Calculations on the initial uptake of dicobalt hexacarbonyl tert-butylacetylene with no inhibitor on bare Ru(0001) versus amorphous SiO2 with 4.1 OH per nm² (precursor at 10 Pa) with transition-state theory on r2SCAN+rVV10 (no better than guessing on published processes) (remark: this method missed its lab check on sticking probabilities; first steps on ideal surfaces, not a film's selectivity; one patch of a glass that a learned potential made; the slab has a lower form; this approach missed its lab check on selectivity; uptake on Ru(0001) may be too high; uptake on SiO2 is rough) yield a log10 of the Ru(0001)/SiO2 uptake rate ratio at 250 °C of 11.8 and a log10 of the Ru(0001)/SiO2 uptake rate ratio at 350 °C of 10.6.